First-principles data

| Compound | Symmetry | Case | Method | Remark | Highest zone-center phonon frequency [cm⁻¹] |
|---|---|---|---|---|---|
| YSbSe | I4/mmm | - | SevenNet-0 (machine-learned potential) | without LO-TO splitting | 145 |
| hexagonal WC | P-6m2 | -1.5% biaxial strain in the (11-20) plane | HSE06 | without LO-TO splitting | 676 |
| Ru₂Al₃ | I4/mmm | biaxially strained by -4.5% in the (110) plane | PET-MAD-S 1.6 (machine-learned potential) | without LO-TO splitting | 475 |
| BaLi₃ | Pmmm | - | PET-OMat-S (machine-learned potential) | without LO-TO splitting | 288 |
| Cu₂In | Cmcm | biaxially strained by +1.5% in the (001) plane | HSE06 | without LO-TO splitting | 206 |
| AsP₃ | R3 | - | GGA-PBEsol | without LO-TO splitting | 397 |
| LuTaN₂O | Pmc2₁ | constrained to the LaTaN₂O lattice | HSE06 | without LO-TO splitting | 941 |
| Cs₂ZnF₅ | P4/mmm | biaxially strained by -1% in the (001) plane | HSE06 | without LO-TO splitting | 475 |
| baddeleyite-type NbNO | P2₁/c | - | GGA-PBEsol | without LO-TO splitting | 795 |
| MgTi₂Cu₃ | P4/mmm | - | HSE06 | without LO-TO splitting | 247 |
| Sr₂SnI₆ | C2/m | biaxially strained by -1.5% in the (001) plane | r2SCAN+D3(BJ) | without LO-TO splitting | 149 |
| SnGe₃Se₃Te | Pm | (001) in-plane biaxial strain of -2.4%, no out-of-plane cell relaxation | r2SCAN+rVV10 | without LO-TO splitting | 225 |
| Hf₂Ti₃ZrN₆ | P3̄m1 | - | PET-MAD-S 1.6 (machine-learned potential) | without LO-TO splitting | 557 |
| Mn₃Si₂Al | Cmmm | constrained to the Mn₃Ga₂Al lattice | GGA-PBEsol | without LO-TO splitting | 339 |
| AgZn₂GaSe₄ | I4̄2m | +2.4% [110] uniaxial strain, lateral dimensions fixed | GGA-PBEsol | without LO-TO splitting | 238 |
| MnCoNi₄ | Pmm2 | external pressure of 5 GPa | GGA-PBEsol | without LO-TO splitting | 303 |